Calculations on an O atom (neighbours In at 2.05 Å (which has 5 O), In at 2.11 Å (4 O), In at 2.12 Å (6 O); 3.26 Å from the defect) at an O vacancy (charge +1; the missing O was bonded to 3 In and 1 Ga; nearest metals In at 1.8 Å, Ga at 2.0 Å, In at 2.5 Å, In at 2.6 Å and Zn at 3.2 Å) in amorphous InGaZnO4 of low density (5.53 g/cm³) with r2SCAN (remark: not checked against measurements; a learned potential made the glass; this form is never the stable one in HSE06) yield a ¹⁷O isotropic hfcc of -37.6 MHz, an oxygen-17 principal hyperfine parameter A of smallest magnitude of -26.2 MHz, a ¹⁷O hyperfine coupling Ayy (intermediate-magnitude principal value) of -26.6 MHz and a ¹⁷O hyperfine coupling Azz (largest-magnitude principal value) of -60.0 MHz.